Computed values

r²SCAN+rVV10 predicts that P6/mmm ScB2(11-20) on P63mc GaN(11-20) has a shortest distance across of 1.55 Å and an interface dipole of 0.07 eV.
r²SCAN+rVV10 predicts that P4/nmm HfSiS(001) on Fd-3m Gd2Ti2O7(100) has a shortest distance across of 2.13 Å and an interface dipole of -0.17 eV.
r²SCAN+rVV10 gives P6₃/mmc Hf(0001) on top of I4/mcm TlInTe₂(100) a shortest distance across of 2.78 Å and an interface dipole of -0.09 eV.
r²SCAN+rVV10 predicts that P6/mmm HfB₂(101̄1) on top of Imma Zn₂SnO₄(100) [spinel (110)] has a shortest distance across of 1.96 Å and an interface dipole of -1.27 eV.
r²SCAN+rVV10 predicts that Fm3̄m Co₂FeAl(110) on top of P4̄m2 Ga₂AsP(100) [zincblende (110)] has a shortest distance across of 2.17 Å and an interface dipole of 0.54 eV.
r²SCAN+rVV10 predicts that Fm3̄m Ir₂P(110) on top of R3̄m NaInSe₂(101̄4) has a shortest distance across of 2.50 Å and an interface dipole of 1.26 eV.
r²SCAN+rVV10 predicts that I4₁/amd Mo₂N(101) on top of F4̄3m Li₂AgSb(110) has a shortest distance across of 2.68 Å and an interface dipole of 0.76 eV.
r²SCAN+rVV10 gives I4/mcm TiSb₂(110) on top of P1̄ HfZrO₄(110) [baddeleyite (110)] a shortest distance across of 1.86 Å and an interface dipole of 2.03 eV.